DFT results

When trigonal Zr₂Sn₂S₅Se₃ [P3m1] (at 4 GPa) is calculated with HSE06+D3, the volume per atom is 21.7 Å^3/atom.